Relaxed structures from a DFT study of Mn on Ga's site at the Ga core of the Frank partial of vacancy type in GaAs (F-43m)

They can include metastable forms and reference structures, such as a clean host or a free molecule. Learned potentials proposed many of the starting structures, and made any amorphous part.

The defect in the dipole's cell (As308Ga307Mn, charge -2, net moment 4 μB), relaxed in r2SCAN:
616
Lattice="21.3215 -21.2769 -1.8854 20.0624 21.2769 1.9412 0 0 16.0337" pbc="T T T"
As 23.975 -11.876 0.05
Ga 26.297 -11.038 0.029
As 26.3 -8.58 0.033
Ga 28.551 -7.607 0.011
As 33.065 -7.441 0.041
Ga 7.865 -6.638 0.044
As 21.706 -5.312 0.05
As 28.529 -5.202 0.022
Ga 24.008 -4.546 0.038
As 7.912 -4.171 0.035
Ga 10.277 -3.615 -0.035
Ga 3.354 -2.96 0.03
As 24.059 -2.112 0.019
Ga 26.317 -1.238 -0.003
As 3.497 -0.475 0.042
As 37.713 -0.354 0.048
As 19.106 -18.343 0.091
Ga 21.493 -17.582 0.093
As 21.586 -15.118 0.072
Ga 23.946 -14.341 0.061
Ga 16.95 -14.098 0.077
As 17.004 -11.634 0.069
Ga 19.35 -10.949 0.064
Ga 12.43 -10.405 0.076
As 19.379 -8.499 0.06
As 12.446 -7.951 0.087
Ga 21.702 -7.757 0.051
Ga 14.813 -7.39 0.057
Ga 35.27 -6.255 0.053
As 14.845 -4.959 0.058
Ga 17.19 -4.327 0.065
Ga 30.581 -3.869 0.054
As 35.288 -3.731 0.05
Ga 37.64 -2.851 0.054
As 17.238 -1.908 0.088
Ga 29.539 -1.7 0.127
Ga 19.552 -1.173 0.067
Ga 12.689 -0.597 0.091
Ga 14.948 2.119 0.213
As 12.594 1.737 0.861
Ga 9.479 7.579 1.799
As 7.368 6.183 1.938
As 14.089 7.659 1.924
As 9.537 10.037 1.881
Ga 11.685 11.35 1.914
Ga 27.469 -14.287 2.034
As 27.484 -11.784 2.04
Ga 29.692 -10.6 2.019
As 29.764 -8.142 2.042
Ga 25.15 -7.777 2.04
As 25.149 -5.33 2.037
Ga 27.416 -4.423 2.039
As 4.501 -3.844 2.033
Ga 6.888 -3.174 2.045
Ga 34.041 -2.943 2.042
As 27.639 -1.987 1.951
Ga 22.988 -1.252 2.043
As 7.158 -0.67 2.035
As 34.07 -0.301 2.039
Ga 4.811 0.31 2.026
As 22.995 1.176 2.045
Ga 25.309 1.944 2.034
As 4.973 2.813 2.008
As 32.167 3.5 2.015
Ga 7.385 3.607 2.011
Ga 34.548 4.039 2.023
As 25.307 4.354 2.023
As 18.536 4.523 2.045
Ga 27.655 4.918 2.023
Ga 20.824 5.3 2.027
As 34.657 6.525 2.013
As 27.726 7.354 2.006
As 20.845 7.74 1.995
Ga 30.104 7.861 2.01
Ga 23.16 8.476 1.998
Ga 16.332 8.585 1.965
As 30.125 10.317 1.999
As 23.188 10.92 1.983
As 16.307 11.028 1.95
Ga 25.528 11.6 1.99
Ga 18.611 11.865 1.966
As 25.563 14.047 1.979
As 18.638 14.322 1.956
Ga 20.977 15.102 1.967
As 21.046 17.562 1.959
As 22.681 -18.409 2.101
Ga 17.935 -17.493 2.094
As 25.125 -15.151 2.067
As 18.064 -15.012 2.081
Ga 20.425 -14.281 2.078
As 20.48 -11.817 2.067
As 13.548 -11.334 2.07
Ga 22.818 -11.051 2.056
Ga 15.901 -10.715 2.073
As 22.839 -8.594 2.052
As 15.923 -8.265 2.073
As 8.958 -7.573 2.053
Ga 18.27 -7.621 2.066
Ga 11.307 -6.967 2.061
Ga 31.892 -6.744 2.051
As 18.294 -5.185 2.069
As 11.323 -4.487 2.064
Ga 20.609 -4.455 2.058
As 31.883 -4.253 2.074
Ga 13.731 -4.114 2.064
As 20.681 -2.018 2.061
As 13.7 -1.72 2.071
Ga 16.075 -1.073 2.079
Ga 38.952 0.452 2.051
Ga 31.885 1.025 2.06
As 16.252 1.319 2.09
Ga 18.52 2.093 2.061
Ga 13.984 5.263 2.129
As 11.563 4.754 2.525
As 12.742 1.497 3.381
As 10.852 6.888 3.675
Ga 12.896 8.287 3.909
As 12.891 10.72 3.925
As 15.148 14.254 3.945
As 17.504 17.599 3.949
As 19.969 20.874 3.947
Ga 26.281 -11.038 4.044
As 26.286 -8.582 4.046
As 12.448 -7.939 4.044
Ga 28.503 -7.532 4.028
As 33.076 -7.456 4.043
As 28.577 -5.137 4.036
Ga 24.023 -4.556 4.048
As 35.28 -3.728 4.05
Ga 30.542 -3.565 4.04
Ga 3.352 -2.963 4.029
Mn 29.156 -1.521 4.025
Ga 26.35 -1.22 4.045
As 3.495 -0.479 4.002
Ga 1.16 0.394 3.996
Ga 35.359 0.51 4.037
As 26.433 1.161 4.046
Ga 21.863 2.014 4.049
Ga 15.033 2.117 4.025
As 8.556 2.61 4.043
As 35.617 3.049 4.034
Ga 3.753 3.647 3.993
As 28.746 4.101 4.042
As 21.916 4.449 4.037
Ga 31.132 4.477 4.04
Ga 24.225 5.186 4.041
Ga 17.427 5.346 4.047
As 31.212 6.938 4.02
Ga 33.576 7.483 4.02
As 24.273 7.617 4.002
As 17.436 7.78 3.99
Ga 26.614 8.269 3.989
Ga 19.732 8.584 3.999
As 26.643 10.703 3.988
As 19.748 11.032 3.977
Ga 29.016 11.246 3.999
Ga 15.13 11.777 3.953
Ga 22.073 11.793 3.985
As 22.119 14.249 3.974
Ga 24.471 14.963 3.984
Ga 17.464 15.13 3.957
Ga 19.87 18.397 3.957
As 19.107 -18.345 4.102
Ga 21.494 -17.587 4.105
As 21.583 -15.123 4.085
Ga 23.942 -14.347 4.074
Ga 16.949 -14.103 4.082
As 23.965 -11.882 4.063
As 17.005 -11.638 4.075
Ga 19.351 -10.949 4.072
Ga 12.436 -10.392 4.06
As 19.382 -8.499 4.068
Ga 21.706 -7.757 4.059
Ga 14.812 -7.37 4.083
Ga 7.862 -6.645 4.06
Ga 35.273 -6.253 4.058
As 21.715 -5.31 4.06
As 14.836 -4.934 4.092
Ga 17.187 -4.324 4.075
As 7.902 -4.179 4.064
Ga 37.633 -2.851 4.063
As 24.099 -2.117 4.051
As 17.238 -1.905 4.064
Ga 19.551 -1.167 4.054
Ga 12.697 -0.788 4.129
As 37.713 -0.353 4.054
Ga 8.24 0.106 4.147
As 30.628 0.445 4.051
As 19.561 1.263 4.09
As 15.164 4.511 4.091
Ga 10.269 -3.648 4.169
Ga 11.034 3.101 4.247
As 10.344 -1.234 4.809
Ga 28.704 1.789 4.776
Ga 9.561 7.345 5.794
As 9.602 9.892 5.836
As 7.353 6.148 5.902
As 13.994 7.535 5.944
Ga 11.687 11.328 5.926
Ga 27.502 -14.309 6.048
As 27.495 -11.801 6.036
Ga 29.721 -10.646 5.957
As 29.774 -8.17 5.996
Ga 25.147 -7.772 6.05
Ga 31.892 -6.745 6.03
Ga 27.416 -4.417 6.031
As 31.883 -4.249 6.011
As 4.468 -3.856 6.041
Ga 4.667 0.332 6.028
Ga 31.959 0.896 6.034
As 22.956 1.166 6.046
Ga 25.241 1.91 6.037
As 4.955 2.816 5.997
As 32.167 3.432 6.041
Ga 7.38 3.602 6.018
Ga 34.534 4.032 6.038
As 25.345 4.34 6.029
Ga 27.68 5.046 6.022
Ga 20.808 5.289 6.042
As 34.655 6.518 6.026
As 27.713 7.447 6.012
As 20.857 7.732 5.999
Ga 30.107 7.882 6.016
Ga 16.247 8.521 5.984
Ga 23.169 8.476 6.004
As 30.132 10.335 6.008
As 23.189 10.918 5.99
As 16.283 10.984 5.964
Ga 25.533 11.581 5.997
Ga 18.59 11.844 5.977
As 25.563 14.033 5.991
As 18.626 14.307 5.965
Ga 20.967 15.094 5.973
As 21.042 17.557 5.963
As 22.692 -18.408 6.114
Ga 17.935 -17.492 6.103
As 25.142 -15.152 6.076
As 18.061 -15.011 6.09
Ga 20.421 -14.28 6.086
As 20.478 -11.816 6.077
As 13.537 -11.316 6.077
Ga 22.814 -11.048 6.067
Ga 15.898 -10.73 6.079
As 22.837 -8.591 6.065
As 15.924 -8.285 6.076
As 8.973 -7.58 6.064
Ga 18.268 -7.627 6.074
Ga 11.357 -7.093 6.075
As 25.149 -5.326 6.056
As 18.29 -5.192 6.075
As 11.408 -4.668 6.081
Ga 20.605 -4.461 6.065
Ga 13.742 -4.01 6.098
Ga 6.835 -3.172 6.059
Ga 34.058 -2.964 6.063
As 20.654 -2.026 6.064
As 27.662 -1.985 6.122
As 13.848 -1.567 6.138
Ga 22.966 -1.262 6.056
Ga 16.196 -1.031 6.085
As 6.918 -0.65 6.08
As 34.139 -0.337 6.055
Ga 38.96 0.449 6.06
As 16.053 1.371 6.13
Ga 18.386 2.109 6.078
As 18.507 4.535 6.071
Ga 13.889 5.086 6.077
As 12.103 3.445 6.387
As 10.37 -1.188 7.34
Ga 28.627 1.811 7.255
As 10.71 6.889 7.85
Ga 12.827 8.226 7.938
As 12.878 10.682 7.937
Ga 26.297 -11.038 8.046
As 26.299 -8.581 8.048
Ga 28.551 -7.608 8.024
As 33.066 -7.441 8.043
As 28.528 -5.204 8.039
Ga 30.582 -3.875 8.033
Ga 10.277 -3.615 7.981
Ga 3.354 -2.96 8.047
Ga 29.544 -1.705 7.978
Ga 8.311 0.212 7.971
Ga 1.162 0.395 8.036
As 30.55 0.492 8.026
As 26.405 1.149 8.034
As 8.595 2.826 8.038
As 35.62 3.045 8.04
Ga 3.773 3.647 8.005
As 28.739 4.108 8.01
As 21.924 4.447 8.04
Ga 31.126 4.483 8.022
Ga 24.229 5.187 8.016
As 31.209 6.941 8.022
Ga 33.571 7.494 8.025
As 24.27 7.618 8.014
As 17.446 7.78 7.984
Ga 26.612 8.265 8.032
Ga 19.739 8.581 7.993
As 26.639 10.699 8.012
As 19.749 11.029 7.982
Ga 29.011 11.244 8.013
Ga 15.11 11.77 7.959
Ga 22.072 11.789 7.99
As 22.11 14.243 7.981
As 15.143 14.254 7.953
Ga 24.459 14.953 7.988
Ga 17.461 15.132 7.965
As 17.506 17.602 7.956
Ga 19.876 18.401 7.966
As 19.994 20.878 7.958
As 19.107 -18.343 8.109
Ga 21.494 -17.582 8.111
As 21.586 -15.118 8.089
Ga 23.946 -14.341 8.078
Ga 16.945 -14.105 8.094
As 23.975 -11.877 8.067
As 17.001 -11.639 8.087
Ga 19.347 -10.951 8.081
Ga 12.429 -10.406 8.094
As 19.378 -8.501 8.079
As 12.445 -7.952 8.104
Ga 21.701 -7.758 8.069
Ga 14.813 -7.39 8.075
Ga 7.864 -6.638 8.061
Ga 35.271 -6.256 8.071
As 21.707 -5.313 8.07
As 14.845 -4.959 8.075
Ga 24.009 -4.546 8.059
Ga 17.19 -4.327 8.082
As 7.912 -4.171 8.051
As 35.288 -3.732 8.069
Ga 37.64 -2.852 8.076
As 24.063 -2.111 8.071
As 17.238 -1.908 8.103
Ga 19.553 -1.173 8.083
Ga 26.32 -1.235 8.058
Ga 12.688 -0.597 8.105
As 3.497 -0.475 8.06
As 37.715 -0.355 8.069
Ga 35.365 0.511 8.059
As 19.569 1.258 8.05
Ga 21.87 2.011 8.052
Ga 10.697 4.392 8.14
As 15.107 4.524 8.118
Ga 17.382 5.349 8.08
Ga 14.949 2.12 8.228
As 12.594 1.738 8.874
Ga 9.478 7.58 9.813
As 14.089 7.659 9.941
As 9.537 10.038 9.891
Ga 11.685 11.351 9.931
Ga 29.695 -10.615 10.033
As 29.768 -8.156 10.05
Ga 27.421 -4.379 10.038
As 4.501 -3.844 10.05
As 27.724 -1.948 10.042
Ga 4.812 0.31 10.043
Ga 31.868 0.981 10.045
Ga 25.304 1.948 10.046
As 4.974 2.813 10.024
As 32.155 3.469 10.04
Ga 7.385 3.608 10.028
Ga 34.539 4.026 10.041
As 25.301 4.357 10.041
Ga 27.65 4.916 10.033
Ga 20.824 5.301 10.041
As 7.369 6.183 9.954
As 34.65 6.515 10.03
As 27.725 7.353 10.022
As 20.845 7.741 10.01
Ga 30.103 7.861 10.027
Ga 23.159 8.478 10.013
Ga 16.333 8.585 9.982
As 30.124 10.317 10.018
As 23.187 10.921 9.999
As 16.307 11.028 9.966
Ga 25.528 11.6 10.005
Ga 18.611 11.865 9.982
As 25.563 14.047 9.995
As 18.638 14.322 9.972
Ga 20.977 15.102 9.984
As 21.046 17.562 9.975
As 22.682 -18.41 10.118
Ga 17.936 -17.493 10.111
As 25.125 -15.152 10.084
As 18.063 -15.013 10.098
Ga 20.426 -14.279 10.094
Ga 27.469 -14.29 10.051
As 20.482 -11.815 10.084
As 27.483 -11.787 10.056
As 13.546 -11.339 10.087
Ga 22.821 -11.046 10.073
Ga 15.898 -10.719 10.09
As 22.846 -8.588 10.07
As 15.921 -8.268 10.09
Ga 25.158 -7.765 10.054
As 8.957 -7.572 10.07
Ga 18.268 -7.624 10.084
Ga 11.306 -6.967 10.078
Ga 31.897 -6.771 10.056
As 25.158 -5.314 10.058
As 18.291 -5.187 10.087
As 11.322 -4.487 10.081
Ga 20.606 -4.456 10.076
As 31.89 -4.263 10.057
Ga 13.73 -4.114 10.081
Ga 6.888 -3.173 10.062
Ga 34.057 -2.935 10.065
As 20.667 -2.018 10.083
As 13.697 -1.72 10.086
Ga 22.969 -1.251 10.074
Ga 16.071 -1.072 10.092
As 7.158 -0.67 10.052
As 34.07 -0.305 10.058
Ga 38.953 0.452 10.069
As 22.99 1.178 10.061
As 16.251 1.319 10.105
Ga 18.519 2.094 10.075
As 18.535 4.524 10.06
Ga 13.985 5.263 10.145
As 11.563 4.755 10.541
As 12.742 1.497 11.396
As 10.852 6.889 11.69
Ga 12.898 8.286 11.926
As 12.893 10.719 11.941
Ga 28.522 -7.577 12.045
Ga 3.354 -2.963 12.046
Ga 29.524 -1.697 12.036
As 3.496 -0.48 12.019
Ga 1.161 0.393 12.013
Ga 15.034 2.117 12.041
Ga 3.754 3.646 12.01
As 31.209 6.93 12.036
Ga 33.572 7.477 12.037
As 24.271 7.621 12.018
As 17.437 7.78 12.006
Ga 26.612 8.269 12.004
Ga 19.732 8.583 12.016
As 26.642 10.704 12.004
As 19.748 11.032 11.993
Ga 29.015 11.247 12.016
Ga 15.132 11.774 11.971
Ga 22.073 11.793 12.001
As 22.119 14.249 11.991
As 15.15 14.252 11.961
Ga 24.472 14.963 12.001
Ga 17.466 15.129 11.974
As 17.507 17.598 11.967
Ga 19.873 18.397 11.975
As 19.969 20.874 11.966
As 19.109 -18.345 12.119
Ga 21.496 -17.586 12.122
As 21.585 -15.121 12.101
Ga 23.944 -14.345 12.091
Ga 16.943 -14.109 12.1
As 23.968 -11.879 12.079
As 17.002 -11.643 12.091
Ga 19.349 -10.951 12.089
Ga 26.284 -11.039 12.061
Ga 12.435 -10.394 12.076
As 26.288 -8.579 12.063
As 19.381 -8.501 12.085
As 12.446 -7.94 12.06
Ga 21.706 -7.757 12.076
As 33.077 -7.457 12.061
Ga 14.81 -7.371 12.1
Ga 7.862 -6.644 12.077
Ga 35.277 -6.259 12.075
As 21.713 -5.312 12.076
As 28.502 -5.18 12.054
As 14.834 -4.936 12.108
Ga 24.017 -4.544 12.065
Ga 17.183 -4.325 12.091
As 7.902 -4.178 12.081
Ga 30.556 -3.869 12.057
As 35.285 -3.733 12.067
Ga 37.64 -2.851 12.081
As 24.094 -2.11 12.068
As 17.226 -1.905 12.08
Ga 26.372 -1.25 12.062
Ga 19.534 -1.166 12.07
Ga 12.697 -0.788 12.146
As 37.71 -0.353 12.072
As 30.536 0.493 12.062
Ga 35.356 0.512 12.056
As 26.396 1.137 12.061
As 19.557 1.265 12.106
Ga 21.858 2.018 12.063
As 8.557 2.61 12.059
As 35.617 3.046 12.051
As 28.735 4.108 12.06
As 15.165 4.51 12.107
As 21.912 4.452 12.053
Ga 31.124 4.469 12.057
Ga 24.22 5.191 12.058
Ga 17.427 5.346 12.064
Ga 10.269 -3.648 12.186
Ga 8.24 0.106 12.164
Ga 11.035 3.102 12.262
As 10.345 -1.234 12.826
Ga 28.611 1.816 12.821
Ga 9.563 7.338 13.811
As 7.354 6.146 13.919
As 9.605 9.886 13.853
Ga 11.689 11.324 13.943
Ga 29.724 -10.66 13.977
As 29.78 -8.184 14.022
Ga 4.668 0.331 14.045
As 4.955 2.816 14.014
Ga 7.381 3.6 14.035
As 25.34 4.339 14.043
Ga 27.672 5.052 14.043
As 34.648 6.507 14.043
As 13.994 7.533 13.961
As 27.71 7.452 14.029
As 20.857 7.732 14.017
Ga 30.105 7.882 14.031
Ga 16.248 8.519 14.002
Ga 23.168 8.477 14.022
As 30.13 10.335 14.024
As 23.189 10.919 14.008
As 16.284 10.982 13.982
Ga 25.533 11.581 14.014
Ga 18.591 11.843 13.994
As 25.563 14.033 14.008
As 18.628 14.306 13.982
Ga 20.969 15.094 13.991
As 21.044 17.556 13.98
As 22.692 -18.408 14.131
Ga 17.935 -17.491 14.119
As 25.142 -15.152 14.093
As 18.062 -15.01 14.107
Ga 20.423 -14.277 14.102
Ga 27.502 -14.312 14.065
As 20.481 -11.813 14.093
As 27.495 -11.804 14.053
As 13.536 -11.317 14.093
Ga 22.818 -11.043 14.084
Ga 15.897 -10.731 14.095
As 22.845 -8.585 14.08
As 15.922 -8.286 14.091
Ga 25.156 -7.759 14.07
As 8.972 -7.58 14.081
Ga 18.266 -7.628 14.09
Ga 11.356 -7.093 14.092
Ga 31.897 -6.77 14.059
As 25.158 -5.309 14.07
As 18.287 -5.194 14.091
As 11.407 -4.668 14.098
Ga 20.601 -4.462 14.079
Ga 27.42 -4.371 14.067
As 31.888 -4.257 14.063
Ga 13.741 -4.01 14.115
As 4.469 -3.857 14.059
Ga 6.836 -3.172 14.076
Ga 34.072 -2.952 14.073
As 20.637 -2.027 14.076
As 27.744 -1.944 14.066
Ga 22.944 -1.262 14.058
Ga 16.192 -1.031 14.104
As 6.919 -0.65 14.097
As 34.128 -0.336 14.071
Ga 38.961 0.45 14.078
Ga 31.925 0.858 14.074
As 22.94 1.166 14.064
As 16.052 1.371 14.147
Ga 25.222 1.909 14.051
Ga 18.385 2.109 14.096
As 32.152 3.405 14.05
Ga 34.524 4.017 14.054
As 18.506 4.535 14.089
Ga 13.89 5.084 14.094
Ga 20.807 5.289 14.061
As 13.846 -1.567 14.156
As 12.103 3.444 14.403
Ga 28.616 1.811 15.296
As 10.37 -1.188 15.358
As 10.71 6.887 15.869
Ga 8.311 0.212 15.988
As 26.391 1.146 16.043
Ga 3.773 3.646 16.021
As 28.735 4.113 16.029
Ga 31.125 4.483 16.033
Ga 24.229 5.185 16.034
As 31.208 6.941 16.033
Ga 33.57 7.493 16.041
As 24.27 7.617 16.031
As 17.446 7.779 16.002
Ga 12.827 8.224 15.955
Ga 19.74 8.581 16.011
As 12.879 10.681 15.955
As 26.639 10.7 16.03
As 19.749 11.029 16
Ga 29.011 11.243 16.029
Ga 15.111 11.768 15.975
Ga 22.073 11.789 16.008
As 22.111 14.243 15.998
As 15.145 14.251 15.971
Ga 24.46 14.953 16.005
Ga 17.463 15.13 15.982
As 17.51 17.601 15.973
Ga 19.879 18.401 15.983
As 19.994 20.878 15.974
Ga 1.162 0.395 16.052
As 30.539 0.501 16.084
Ga 35.361 0.511 16.087
As 19.567 1.258 16.07
Ga 21.867 2.012 16.073
As 8.595 2.825 16.055
As 35.62 3.045 16.056
As 21.924 4.447 16.059
As 15.107 4.523 16.136
Ga 17.382 5.349 16.098
Ga 26.611 8.267 16.051
Ga 10.698 4.389 16.159
